Relaxed structures from a DFT study of ScCp3 adsorbed on Al/Sc-terminated Al3Sc(111) precovered with 15.3 Al per nm²

They can include metastable forms and reference structures, such as a clean host or a free molecule. Learned potentials proposed many of the starting structures, and made any amorphous part.

A slab (Al115C15H15Sc29), relaxed in rev-vdW-DF2 with the first 56 atoms held:
174
Lattice="15.3199 0 0 -7.66 13.2674 0 0 0 32.5" pbc="T T F"
Sc 0 0 6
Al 7.66 0 6
Al 2.736 0.948 6
Al 10.396 0.948 6
Sc 5.471 1.895 6
Al 13.131 1.895 6
Al 0.547 2.843 6
Al 8.207 2.843 6
Al 3.283 3.791 6
Sc 10.943 3.791 6
Al -1.641 4.738 6
Al 6.019 4.738 6
Sc 1.094 5.686 6
Al 8.754 5.686 6
Al -3.83 6.634 6
Al 3.83 6.634 6
Al -1.094 7.581 6
Sc 6.566 7.581 6
Al 1.641 8.529 6
Al 9.301 8.529 6
Sc -3.283 9.477 6
Al 4.377 9.477 6
Al -0.547 10.424 6
Al 7.113 10.424 6
Al -5.471 11.372 6
Sc 2.189 11.372 6
Al -2.736 12.32 6
Al 4.924 12.32 6
Al 6.019 0.316 8.364
Al 13.678 0.316 8.364
Al 1.094 1.264 8.364
Sc 8.754 1.264 8.364
Al 3.83 2.211 8.364
Al 11.49 2.211 8.364
Sc -1.094 3.159 8.364
Al 6.566 3.159 8.364
Al 1.641 4.107 8.364
Al 9.301 4.107 8.364
Sc 4.377 5.054 8.364
Al 12.037 5.054 8.364
Al -0.547 6.002 8.364
Al 7.113 6.002 8.364
Al 2.189 6.95 8.364
Sc 9.848 6.95 8.364
Al -2.736 7.897 8.364
Al 4.924 7.897 8.364
Sc 0 8.845 8.364
Al 7.66 8.845 8.364
Al -4.924 9.793 8.364
Al 2.736 9.793 8.364
Al -2.189 10.74 8.364
Sc 5.471 10.74 8.364
Al 0.547 11.688 8.364
Al 8.207 11.688 8.364
Sc -4.377 12.636 8.364
Al 3.283 12.636 8.364
Sc 12.047 0.633 10.738
Al -0.525 1.591 10.712
Al 12.603 3.467 10.748
Sc -2.191 6.301 10.75
Al 5.454 6.313 10.725
Al 8.215 7.257 10.722
Al -4.386 8.189 10.702
Sc 3.273 8.222 10.744
Al -1.628 9.139 10.721
Al 6.005 9.181 10.71
Al 1.086 10.101 10.741
Sc 8.759 10.109 10.744
Al -3.825 11.074 10.714
Al 3.819 11.065 10.742
Sc -1.087 12 10.743
Al 6.568 12 10.707
Al -5.988 12.96 10.704
Al 4.396 0.652 10.753
Al 7.12 1.581 10.764
Sc 2.2 2.542 10.771
Al 9.844 2.516 10.755
Al 4.921 3.5 10.769
Al 0.02 4.433 10.828
Sc 7.663 4.418 10.77
Al 10.398 5.349 10.756
Al 2.714 5.384 10.84
Al 0.545 7.252 10.82
Al 1.635 12.961 10.752
Sc 6.548 7.631 12.982
Sc -3.327 9.457 12.962
Sc -7.58 13.234 12.981
Al 2.784 0.937 13.141
Al 10.415 0.904 13.116
Al 13.222 1.841 13.073
Sc 5.502 1.945 13.139
Sc 10.953 3.718 13.123
Al 6.007 4.813 13.135
Al 9.293 8.508 13.141
Al 4.368 9.525 13.147
Al -0.603 10.387 13.101
Al 7.088 10.43 13.14
Al -5.429 11.376 13.133
Sc 2.143 11.405 13.101
Al 7.62 0.012 13.197
Al 8.223 2.852 13.246
Al -1.664 4.71 13.177
Al 8.753 5.717 13.206
Al 11.458 6.612 13.157
Al 3.834 6.691 13.171
Al -1.153 7.596 13.173
Al 1.596 8.588 13.18
Al -2.745 12.304 13.17
Al 4.961 12.316 13.17
Al 0.539 2.812 13.256
Al 3.323 3.822 13.289
Sc 1.085 5.718 13.463
Al 13.895 0.255 15.437
Al -2.203 10.595 15.437
Al 1.266 0.954 15.497
Al 12.565 2.723 15.492
Al 7.046 6.174 15.455
Al -2.997 7.89 15.467
Al 4.957 8.089 15.458
Al 7.649 8.891 15.5
Al -4.973 9.755 15.49
Al 8.287 11.597 15.47
Al 3.817 1.878 15.554
Al 10.086 1.9 15.619
Al 11.71 5.276 15.556
Al 0.47 10.086 15.612
Al 3.163 10.184 15.554
Al 3.688 12.778 15.595
Al -1.832 13.256 15.616
Al 1.682 3.63 15.702
Al 5.69 3.85 15.671
Al 9.092 4.403 15.662
Al 3.644 5.557 15.745
Al 0.962 12.73 15.694
Al -0.858 4.79 15.781
Al 9.659 7.089 15.825
Al 2.201 7.779 15.754
Al 5.733 10.826 15.843
Al -4.39 12.394 15.786
Al 7.487 2.005 15.885
Al -0.452 7.471 15.879
Al -0.521 2.341 16.863
Al 1.233 5.781 17.216
H 12.266 1.733 18.338
H 10.063 3.056 18.464
H 9.768 0.409 18.857
C 13.016 2.277 18.925
H -0.496 0.925 18.971
C -0.889 1.945 18.978
H 12.002 4.234 19.326
C 9.824 2.576 19.414
C 12.874 3.591 19.443
C 9.666 1.182 19.62
C -0.223 3.057 19.598
H 0.843 3.1 19.819
C -1.164 4.047 19.864
H -0.955 5.034 20.274
C 9.607 3.233 20.651
H 9.649 4.308 20.82
C 9.347 0.976 20.987
Sc 11.634 1.859 20.951
H 6.475 13.212 21.057
H 9.154 0.016 21.46
C 9.311 2.245 21.626
C 13.47 0.432 21.766
H 4.175 12.19 22.029
H -0.833 2.386 22.137
C 13.662 1.711 22.344
C 4.599 13.161 22.277
H 9.081 2.429 22.672
C 11.713 0.835 23.187
C 12.571 1.963 23.219
H 10.789 0.718 23.748
H 12.424 2.862 23.816

A slab (Al115C15H15Sc29), relaxed in rev-vdW-DF2 with the first 56 atoms held:
174
Lattice="15.3199 0 0 -7.66 13.2674 0 0 0 32.5" pbc="T T F"
Sc 0 0 6
Al 7.66 0 6
Al 2.736 0.948 6
Al 10.396 0.948 6
Sc 5.471 1.895 6
Al 13.131 1.895 6
Al 0.547 2.843 6
Al 8.207 2.843 6
Al 3.283 3.791 6
Sc 10.943 3.791 6
Al -1.641 4.738 6
Al 6.019 4.738 6
Sc 1.094 5.686 6
Al 8.754 5.686 6
Al -3.83 6.634 6
Al 3.83 6.634 6
Al -1.094 7.581 6
Sc 6.566 7.581 6
Al 1.641 8.529 6
Al 9.301 8.529 6
Sc -3.283 9.477 6
Al 4.377 9.477 6
Al -0.547 10.424 6
Al 7.113 10.424 6
Al -5.471 11.372 6
Sc 2.189 11.372 6
Al -2.736 12.32 6
Al 4.924 12.32 6
Al 6.019 0.316 8.364
Al 13.678 0.316 8.364
Al 1.094 1.264 8.364
Sc 8.754 1.264 8.364
Al 3.83 2.211 8.364
Al 11.49 2.211 8.364
Sc -1.094 3.159 8.364
Al 6.566 3.159 8.364
Al 1.641 4.107 8.364
Al 9.301 4.107 8.364
Sc 4.377 5.054 8.364
Al 12.037 5.054 8.364
Al -0.547 6.002 8.364
Al 7.113 6.002 8.364
Al 2.189 6.95 8.364
Sc 9.848 6.95 8.364
Al -2.736 7.897 8.364
Al 4.924 7.897 8.364
Sc 0 8.845 8.364
Al 7.66 8.845 8.364
Al -4.924 9.793 8.364
Al 2.736 9.793 8.364
Al -2.189 10.74 8.364
Sc 5.471 10.74 8.364
Al 0.547 11.688 8.364
Al 8.207 11.688 8.364
Sc -4.377 12.636 8.364
Al 3.283 12.636 8.364
Al 4.402 0.637 10.735
Al -0.518 1.578 10.746
Al 7.135 1.579 10.724
Al 9.853 2.514 10.737
Al 12.61 3.449 10.735
Al 4.925 3.514 10.718
Al 10.387 5.353 10.744
Al 5.45 6.336 10.712
Al 8.21 7.265 10.721
Al -4.386 8.187 10.721
Sc 3.26 8.236 10.747
Al -1.647 9.137 10.737
Al 6.001 9.198 10.702
Al 1.062 10.089 10.721
Al -3.818 11.057 10.742
Al 3.826 11.07 10.731
Al 6.573 12.01 10.748
Al -5.973 12.955 10.731
Al 1.639 12.966 10.73
Sc 12.044 0.626 10.79
Sc 2.22 2.533 10.751
Al 0.022 4.423 10.804
Sc 7.663 4.423 10.758
Al 2.711 5.389 10.799
Sc -2.201 6.285 10.762
Al 0.537 7.239 10.803
Sc 8.762 10.114 10.756
Sc -1.09 12.006 10.784
Sc 5.549 1.978 13.026
Sc 6.528 7.668 12.972
Sc -3.323 9.413 13.04
Sc 2.118 11.38 13.023
Al 2.852 0.968 13.137
Sc 10.957 3.72 13.071
Al 6.01 4.842 13.087
Al 3.808 6.715 13.144
Al 9.284 8.472 13.13
Al 4.329 9.547 13.114
Al -0.618 10.38 13.132
Al 7.102 10.453 13.141
Sc -7.545 13.234 13.057
Al 7.635 0.006 13.207
Al 10.418 0.904 13.211
Al 13.226 1.832 13.165
Al 0.628 2.803 13.154
Al 8.239 2.879 13.165
Al 3.349 3.848 13.207
Al -1.633 4.647 13.178
Al 11.436 6.562 13.158
Al -1.153 7.539 13.155
Al 1.575 8.549 13.205
Al -5.399 11.37 13.17
Al 8.721 5.714 13.264
Al -2.702 12.331 13.281
Al 4.928 12.324 13.303
Sc 1.077 5.682 13.369
Al 6.784 6.253 15.448
Al 5.533 3.763 15.529
Al 5.015 8.416 15.476
Al 7.692 8.897 15.452
Al -4.983 9.497 15.514
Al 0.667 10.361 15.532
Al 14.271 0.684 15.609
Al 1.663 0.954 15.564
Al 4.408 1.256 15.597
Al 7.315 1.761 15.562
Al 10.102 2.226 15.628
Al 12.692 2.934 15.579
Al 11.12 5.135 15.592
Al -3.094 7.595 15.555
Al -2.044 10.056 15.584
Al 3.363 10.636 15.556
Al 8.546 11.632 15.596
Al 1.471 12.915 15.55
Al 0.123 3.241 15.807
Al 8.507 4.296 15.764
Al -1.42 5.416 15.847
Al 3.889 5.924 15.766
Al -0.337 7.831 15.781
Al 5.972 11.196 15.756
Al -4.036 11.965 15.784
Al 2.79 3.47 15.942
Al 2.318 8.096 15.895
Al -1.277 12.579 15.919
Al 11.742 0.005 15.961
Al 9.379 7.003 16.483
Al 1.221 5.666 16.557
H 5.997 7.491 18.524
H 4.913 9.721 18.6
H 7.398 9.834 18.558
H 7.737 5.487 18.828
C 7.981 6.549 18.818
C 9.303 7.099 18.794
C 7.051 7.603 18.783
C 9.163 8.523 18.833
C 7.796 8.844 18.785
H 9.985 9.238 18.847
H 10.217 6.549 19.027
C 4.882 9.704 19.689
H 3.77 7.813 20.115
H 5.959 11.585 20.243
C 4.282 8.699 20.488
C 5.432 10.683 20.554
Sc 6.71 8.604 21.016
H 8.493 6.012 21.444
H 9.836 8.345 21.487
C 4.452 9.059 21.849
C 5.165 10.289 21.891
C 8.214 6.898 22.005
C 8.921 8.126 22.028
H 4.088 8.5 22.707
H 5.443 10.838 22.787
C 7.088 7.025 22.864
C 8.232 9.012 22.902
H 6.348 6.253 23.066
H 8.525 10.033 23.138
C 7.114 8.322 23.433
H 6.388 8.726 24.133

A slab (Al115C15H15Sc29), relaxed in rev-vdW-DF2 with the first 56 atoms held:
174
Lattice="15.3199 0 0 -7.66 13.2674 0 0 0 32.5" pbc="T T F"
Sc 0 0 6
Al 7.66 0 6
Al 2.736 0.948 6
Al 10.396 0.948 6
Sc 5.471 1.895 6
Al 13.131 1.895 6
Al 0.547 2.843 6
Al 8.207 2.843 6
Al 3.283 3.791 6
Sc 10.943 3.791 6
Al -1.641 4.738 6
Al 6.019 4.738 6
Sc 1.094 5.686 6
Al 8.754 5.686 6
Al -3.83 6.634 6
Al 3.83 6.634 6
Al -1.094 7.581 6
Sc 6.566 7.581 6
Al 1.641 8.529 6
Al 9.301 8.529 6
Sc -3.283 9.477 6
Al 4.377 9.477 6
Al -0.547 10.424 6
Al 7.113 10.424 6
Al -5.471 11.372 6
Sc 2.189 11.372 6
Al -2.736 12.32 6
Al 4.924 12.32 6
Al 6.019 0.316 8.364
Al 13.678 0.316 8.364
Al 1.094 1.264 8.364
Sc 8.754 1.264 8.364
Al 3.83 2.211 8.364
Al 11.49 2.211 8.364
Sc -1.094 3.159 8.364
Al 6.566 3.159 8.364
Al 1.641 4.107 8.364
Al 9.301 4.107 8.364
Sc 4.377 5.054 8.364
Al 12.037 5.054 8.364
Al -0.547 6.002 8.364
Al 7.113 6.002 8.364
Al 2.189 6.95 8.364
Sc 9.848 6.95 8.364
Al -2.736 7.897 8.364
Al 4.924 7.897 8.364
Sc 0 8.845 8.364
Al 7.66 8.845 8.364
Al -4.924 9.793 8.364
Al 2.736 9.793 8.364
Al -2.189 10.74 8.364
Sc 5.471 10.74 8.364
Al 0.547 11.688 8.364
Al 8.207 11.688 8.364
Sc -4.377 12.636 8.364
Al 3.283 12.636 8.364
Al -0.531 1.589 10.725
Al 7.103 1.576 10.742
Al 9.848 2.502 10.704
Al 12.624 3.471 10.707
Sc 7.665 4.419 10.725
Al 10.401 5.367 10.693
Sc -2.188 6.317 10.724
Al 5.457 6.317 10.726
Al 8.217 7.262 10.72
Al -4.388 8.198 10.697
Al -1.625 9.145 10.728
Al 6.011 9.174 10.726
Al -3.831 11.069 10.721
Al 6.558 11.996 10.74
Al -6.009 12.958 10.736
Al 4.377 0.641 10.766
Sc 12.047 0.641 10.762
Sc 2.2 2.54 10.793
Al 4.915 3.495 10.764
Al 0.027 4.444 10.81
Al 2.726 5.384 10.835
Al 0.551 7.266 10.812
Sc 3.278 8.229 10.759
Al 1.091 10.113 10.757
Sc 8.757 10.113 10.757
Al 3.813 11.072 10.764
Sc -1.092 12.006 10.763
Al 1.638 12.966 10.774
Sc 10.963 3.76 12.95
Sc 6.575 7.591 13.008
Sc -3.322 9.435 12.975
Sc -7.647 13.248 13.038
Sc 5.481 1.931 13.141
Al 13.179 1.912 13.125
Al 8.261 2.87 13.051
Al -1.657 4.74 13.112
Al 6.028 4.787 13.082
Al 8.783 5.688 13.142
Al 11.458 6.599 13.121
Al 9.299 8.492 13.144
Al -0.612 10.387 13.114
Al 7.624 0.029 13.205
Al 2.729 0.925 13.207
Al 10.399 0.963 13.249
Al 0.518 2.846 13.221
Al 3.858 6.685 13.166
Al -1.138 7.577 13.181
Al 1.603 8.59 13.188
Al 4.399 9.517 13.189
Al 7.085 10.408 13.181
Al -5.446 11.363 13.161
Sc 2.139 11.418 13.17
Al -2.767 12.29 13.19
Al 4.929 12.323 13.182
Al 3.315 3.795 13.343
Sc 1.127 5.737 13.427
Al 7.428 1.986 15.429
Al 11.717 2.265 15.439
Al 9.338 4.002 15.44
Al 11.885 5.03 15.408
Al 7.199 5.926 15.459
Al -2.977 7.76 15.48
Al 5.004 7.89 15.491
Al 7.758 8.643 15.541
Al -4.942 9.605 15.502
Al -2.183 10.532 15.466
Al 8.305 11.439 15.533
Al 1.203 0.824 15.586
Al 5.506 3.826 15.567
Al 0.562 10.046 15.564
Al 3.261 10.125 15.588
Al 3.481 12.768 15.606
Al 6.11 13.137 15.572
Al -1.937 13.23 15.622
Al 3.717 1.805 15.663
Al -0.953 2.379 15.693
Al 1.522 3.559 15.749
Al -0.835 5.03 15.691
Al 3.496 5.488 15.703
Al 2.224 7.757 15.744
Al 9.784 6.794 15.751
Al -4.419 12.266 15.807
Al 0.725 12.63 15.769
Al -0.431 7.635 15.956
Al 5.844 10.482 15.988
Al 9.638 1.498 16.812
Al 1.207 5.792 17.219
H 5.789 5.468 18.356
H 6.232 3.007 18.472
H 8.189 4.901 18.48
C 7.268 2.855 18.781
C 8.305 3.863 18.795
C 7.881 1.605 18.942
H 7.37 0.643 18.966
C 9.305 1.793 18.998
C 9.535 3.212 18.962
H 10.511 3.694 18.999
H 10.013 1.055 19.385
C 5.699 5.544 19.44
H 4.068 4.084 19.895
H 7.235 7.085 19.955
C 4.795 4.814 20.252
C 6.46 6.393 20.282
Sc 7.061 4.082 20.951
H 7.977 1.12 21.634
C 4.99 5.216 21.598
C 6.022 6.195 21.617
H 9.944 2.961 21.667
C 7.94 2.085 22.129
C 8.975 3.053 22.146
H 4.438 4.851 22.461
H 6.399 6.711 22.497
C 6.853 2.592 22.894
C 8.528 4.159 22.921
H 5.908 2.083 23.077
H 9.095 5.064 23.129
C 7.228 3.861 23.399
H 6.615 4.505 24.023

A slab (Al115C15H15Sc29), relaxed in rev-vdW-DF2 with the first 56 atoms held:
174
Lattice="15.3199 0 0 -7.66 13.2674 0 0 0 32.5" pbc="T T F"
Sc 0 0 6
Al 7.66 0 6
Al 2.736 0.948 6
Al 10.396 0.948 6
Sc 5.471 1.895 6
Al 13.131 1.895 6
Al 0.547 2.843 6
Al 8.207 2.843 6
Al 3.283 3.791 6
Sc 10.943 3.791 6
Al -1.641 4.738 6
Al 6.019 4.738 6
Sc 1.094 5.686 6
Al 8.754 5.686 6
Al -3.83 6.634 6
Al 3.83 6.634 6
Al -1.094 7.581 6
Sc 6.566 7.581 6
Al 1.641 8.529 6
Al 9.301 8.529 6
Sc -3.283 9.477 6
Al 4.377 9.477 6
Al -0.547 10.424 6
Al 7.113 10.424 6
Al -5.471 11.372 6
Sc 2.189 11.372 6
Al -2.736 12.32 6
Al 4.924 12.32 6
Al 6.019 0.316 8.364
Al 13.678 0.316 8.364
Al 1.094 1.264 8.364
Sc 8.754 1.264 8.364
Al 3.83 2.211 8.364
Al 11.49 2.211 8.364
Sc -1.094 3.159 8.364
Al 6.566 3.159 8.364
Al 1.641 4.107 8.364
Al 9.301 4.107 8.364
Sc 4.377 5.054 8.364
Al 12.037 5.054 8.364
Al -0.547 6.002 8.364
Al 7.113 6.002 8.364
Al 2.189 6.95 8.364
Sc 9.848 6.95 8.364
Al -2.736 7.897 8.364
Al 4.924 7.897 8.364
Sc 0 8.845 8.364
Al 7.66 8.845 8.364
Al -4.924 9.793 8.364
Al 2.736 9.793 8.364
Al -2.189 10.74 8.364
Sc 5.471 10.74 8.364
Al 0.547 11.688 8.364
Al 8.207 11.688 8.364
Sc -4.377 12.636 8.364
Al 3.283 12.636 8.364
Al 4.402 0.637 10.735
Al -0.518 1.578 10.746
Al 7.135 1.578 10.724
Al 9.853 2.514 10.738
Al 12.609 3.448 10.735
Al 4.925 3.514 10.719
Al 10.387 5.353 10.744
Al 5.449 6.335 10.711
Al 8.21 7.264 10.721
Al -4.386 8.187 10.722
Sc 3.259 8.236 10.745
Al -1.647 9.137 10.738
Al 6.001 9.198 10.701
Al 1.062 10.089 10.721
Al -3.819 11.057 10.743
Al 3.826 11.07 10.731
Al 6.573 12.009 10.748
Al -5.973 12.955 10.731
Al 1.639 12.966 10.73
Sc 12.044 0.625 10.79
Sc 2.22 2.533 10.752
Al 0.022 4.423 10.805
Sc 7.663 4.423 10.757
Al 2.71 5.389 10.799
Sc -2.201 6.285 10.762
Al 0.537 7.239 10.803
Sc 8.762 10.113 10.756
Sc -1.09 12.006 10.784
Sc 5.548 1.978 13.027
Sc 6.528 7.667 12.969
Sc -3.323 9.413 13.042
Sc 2.118 11.379 13.023
Al 2.852 0.968 13.138
Sc 10.957 3.719 13.072
Al 6.009 4.841 13.085
Al 3.808 6.716 13.141
Al 9.284 8.471 13.131
Al 4.33 9.547 13.11
Al -0.618 10.379 13.133
Al 7.101 10.453 13.142
Sc -7.544 13.234 13.057
Al 7.634 0.006 13.208
Al 10.418 0.903 13.211
Al 13.226 1.831 13.165
Al 0.628 2.804 13.154
Al 8.239 2.878 13.163
Al 3.348 3.848 13.21
Al -1.634 4.647 13.177
Al 11.436 6.562 13.16
Al -1.153 7.539 13.156
Al 1.575 8.549 13.203
Al -5.399 11.369 13.172
Al 8.72 5.714 13.259
Al -2.702 12.331 13.282
Al 4.929 12.323 13.304
Sc 1.077 5.683 13.371
Al 6.787 6.25 15.443
Al 5.536 3.762 15.53
Al 5.012 8.408 15.467
Al 7.691 8.892 15.451
Al -4.984 9.494 15.518
Al 0.667 10.357 15.532
Al 14.269 0.678 15.608
Al 1.662 0.95 15.565
Al 4.41 1.254 15.599
Al 7.316 1.758 15.561
Al 10.105 2.221 15.631
Al 12.694 2.931 15.581
Al 11.124 5.132 15.595
Al -3.094 7.593 15.558
Al -2.044 10.055 15.585
Al 3.362 10.629 15.554
Al 8.543 11.628 15.599
Al 1.47 12.912 15.551
Al 0.125 3.237 15.807
Al 8.512 4.293 15.754
Al -1.418 5.413 15.846
Al 3.885 5.918 15.758
Al -0.339 7.829 15.787
Al 5.969 11.189 15.761
Al -4.037 11.963 15.783
Al 2.792 3.464 15.948
Al 2.316 8.088 15.89
Al -1.278 12.576 15.922
Al 4.081 13.265 15.96
Al 9.379 6.999 16.485
Al 1.222 5.662 16.56
H 5.963 7.277 18.507
H 4.736 9.428 18.552
H 7.216 9.702 18.552
H 7.822 5.385 18.825
C 7.999 6.46 18.815
C 9.285 7.09 18.801
C 7.006 7.454 18.773
C 9.057 8.502 18.838
C 7.673 8.737 18.78
H 9.832 9.267 18.856
H 10.231 6.598 19.036
C 4.69 9.412 19.642
H 3.696 7.453 20.056
H 5.633 11.36 20.205
C 4.144 8.372 20.434
C 5.163 10.426 20.512
Sc 6.566 8.437 20.997
H 8.572 6.017 21.436
H 9.69 8.466 21.527
C 4.272 8.745 21.797
C 4.902 10.018 21.845
C 8.201 6.867 22.001
C 8.79 8.155 22.049
H 3.933 8.166 22.652
H 5.131 10.587 22.743
C 7.052 6.878 22.838
C 8.004 8.963 22.916
H 6.383 6.038 23.017
H 8.196 10.005 23.168
C 6.945 8.166 23.418
H 6.172 8.493 24.107

A slab (Al115Sc28), relaxed in rev-vdW-DF2 with the first 56 atoms held:
143
Lattice="15.3199 0 0 -7.66 13.2674 0 0 0 32.5" pbc="T T F"
Sc 0 0 6
Al 7.66 0 6
Al 2.736 0.948 6
Al 10.396 0.948 6
Sc 5.471 1.895 6
Al 13.131 1.895 6
Al 0.547 2.843 6
Al 8.207 2.843 6
Al 3.283 3.791 6
Sc 10.943 3.791 6
Al -1.641 4.738 6
Al 6.019 4.738 6
Sc 1.094 5.686 6
Al 8.754 5.686 6
Al -3.83 6.634 6
Al 3.83 6.634 6
Al -1.094 7.581 6
Sc 6.566 7.581 6
Al 1.641 8.529 6
Al 9.301 8.529 6
Sc -3.283 9.477 6
Al 4.377 9.477 6
Al -0.547 10.424 6
Al 7.113 10.424 6
Al -5.471 11.372 6
Sc 2.189 11.372 6
Al -2.736 12.32 6
Al 4.924 12.32 6
Al 6.019 0.316 8.364
Al 13.678 0.316 8.364
Al 1.094 1.264 8.364
Sc 8.754 1.264 8.364
Al 3.83 2.211 8.364
Al 11.49 2.211 8.364
Sc -1.094 3.159 8.364
Al 6.566 3.159 8.364
Al 1.641 4.107 8.364
Al 9.301 4.107 8.364
Sc 4.377 5.054 8.364
Al 12.037 5.054 8.364
Al -0.547 6.002 8.364
Al 7.113 6.002 8.364
Al 2.189 6.95 8.364
Sc 9.848 6.95 8.364
Al -2.736 7.897 8.364
Al 4.924 7.897 8.364
Sc 0 8.845 8.364
Al 7.66 8.845 8.364
Al -4.924 9.793 8.364
Al 2.736 9.793 8.364
Al -2.189 10.74 8.364
Sc 5.471 10.74 8.364
Al 0.547 11.688 8.364
Al 8.207 11.688 8.364
Sc -4.377 12.636 8.364
Al 3.283 12.636 8.364
Al -0.532 1.59 10.719
Al 9.849 2.508 10.71
Al 12.62 3.472 10.715
Sc 7.662 4.416 10.738
Al 10.398 5.362 10.703
Sc -2.189 6.318 10.723
Al 5.459 6.312 10.729
Al 8.219 7.256 10.722
Al -4.389 8.196 10.698
Al -1.624 9.145 10.727
Al 6.011 9.174 10.727
Al -3.83 11.068 10.72
Al 6.562 11.996 10.733
Al -6.005 12.956 10.733
Al 4.38 0.642 10.764
Sc 12.049 0.642 10.75
Al 7.105 1.577 10.752
Sc 2.196 2.539 10.784
Al 4.914 3.495 10.77
Al 0.023 4.444 10.809
Al 2.725 5.382 10.832
Al 0.552 7.264 10.809
Sc 3.278 8.226 10.755
Al 1.092 10.112 10.756
Sc 8.757 10.109 10.756
Al 3.816 11.072 10.763
Sc -1.09 12.008 10.762
Al 1.642 12.962 10.768
Sc 10.955 3.752 12.979
Sc 6.581 7.587 13.005
Sc -3.322 9.433 12.974
Sc -7.644 13.249 13.027
Sc 5.478 1.928 13.143
Al 13.18 1.912 13.12
Al 8.251 2.856 13.098
Al -1.659 4.742 13.115
Al 6.025 4.779 13.121
Al 11.459 6.594 13.126
Al 9.302 8.49 13.141
Al -0.612 10.392 13.117
Al 7.631 0.036 13.24
Al 2.729 0.924 13.188
Al 10.362 0.962 13.233
Al 0.519 2.848 13.213
Al 8.783 5.675 13.168
Al 3.863 6.68 13.167
Al -1.137 7.578 13.186
Al 1.604 8.592 13.185
Al 4.4 9.512 13.171
Al 7.083 10.41 13.176
Al -5.447 11.361 13.16
Sc 2.137 11.418 13.166
Al -2.767 12.291 13.181
Al 4.926 12.325 13.18
Al 3.312 3.795 13.328
Sc 1.129 5.741 13.418
Al 11.736 2.24 15.433
Al 11.889 5.024 15.417
Al 7.466 1.985 15.538
Al 9.337 4.013 15.549
Al 7.208 5.956 15.477
Al -2.968 7.758 15.483
Al 5.01 7.919 15.476
Al 7.759 8.673 15.528
Al -4.938 9.619 15.5
Al -2.197 10.539 15.458
Al 8.305 11.458 15.528
Al 1.202 0.849 15.57
Al 3.718 1.829 15.614
Al 5.572 3.82 15.647
Al 0.563 10.095 15.565
Al 3.265 10.116 15.563
Al 3.489 12.764 15.56
Al -1.933 13.242 15.601
Al 6.114 13.171 15.552
Al -0.948 2.419 15.695
Al 1.526 3.582 15.74
Al -0.828 5.073 15.689
Al 3.534 5.471 15.711
Al 2.241 7.741 15.72
Al 9.791 6.81 15.777
Al -4.422 12.287 15.824
Al 0.731 12.674 15.896
Al -0.415 7.678 15.978
Al 5.836 10.525 15.995
Al 9.732 1.482 16.939
Al 1.22 5.801 17.216
